Simulation summary

According to PET-OMat-S (machine-learned potential), ZrTi3B2 (P1) (P1 order with 46% unlike pairs) has a compression modulus of 134 GPa.
According to AM05, RuLiO3 (R3c) (remark: doubtful: it includes the strain energy of another functional's geometry) has a formation energy per atom of -1.35 eV/atom.
At the hybrid DFT (HSE06) level, Al6Ba4O12Se (I-43m) shows a formation energy per atom of -3.16 eV/atom.
According to hybrid DFT (HSE06), Ru4WTa5 (P4/mmm) has a formation energy per atom of -0.42 eV/atom.
According to sX-LDA, Ag3CuSi2Se6 (P1) (at p = 6 GPa) has a theoretical lowest direct band-gap energy E_dir of 1.285 eV.
According to hybrid DFT (HSE06), Zn2Ba2Se3S (P1) has a formation energy per atom of -1.49 eV/atom.
At the DFT (r2SCAN) level, InAl3Zn4La4 (Pm) shows a formation energy per atom of -0.50 eV/atom.
At the optPBE-vdW level, AgSe2O5 (C2/c) ((001) biaxial strain, ε = -3%) shows an E_strain of 5.094 meV atom⁻¹ and an average in-plane normal stress (+ tensile, − compressive) of -1.576 GPa.
According to DFT (r2SCAN), MoVTa4 (Amm2) has a theoretical VBM–CBM gap of 0.00 eV.
According to optB88-vdW, ZnCoCa2O2S2 (P3m1) has a total magnetic moment per atom of 0.38 μ_B/atom.
At the PET-MAD-S 1.6+D3(BJ) (machine-learned potential) level, ZnMgSSe (Pm) ((001) biaxial strain, ε = +0.8%) shows an E_strain of 1.009 meV atom⁻¹ and an average in-plane normal stress (+ tensile, − compressive) of 0.897 GPa.
According to DFT (r2SCAN), AlZnNi4Hf2 (P-3m1) has a lattice parameter a of 4.047 Å, a unit-cell edge length c of 7.960 Å, a ρ of 10.06 g/cm3 and a ⟨dNN⟩ of 2.492 Å.